Simulation summary

Calculations on Zr6RuAl2 intermetallic (space group P-62m) with r2SCAN yield a volume of 21 Å³/atom.
With r²SCAN+rVV10, we obtain for Ba4O3 (barium oxide) (space group R-3m) (remark: elastically unstable) a density of 5.50 g/cm³.
Calculations on LiCeGe2 (lithium cerium germanide) (space group Pnma) with r2SCAN yield a site moments (Ce) of 0.99 μB.
Calculations on La2Cu3Zn4Ga intermetallic (space group P-4m2) with r2SCAN yield a density of 7.17 g/cm³.